DFT results

Formula; Symmetry; System; Theory; Remark; Stretching force constant between Gd and C (the 2 nearest C) [eV/Å²]; Stretching force constant between Gd and C (the 3rd nearest C) [eV/Å²]; Stretching force constant between Gd and C (the 4th nearest C) [eV/Å²]
C; Fd3̄m; Gd(C) defect, neutral charge state with 1 unpaired electron; r2SCAN; "the force constants are rough; its structure depends on the supercell's size"; 26.9; 26.4; 25.1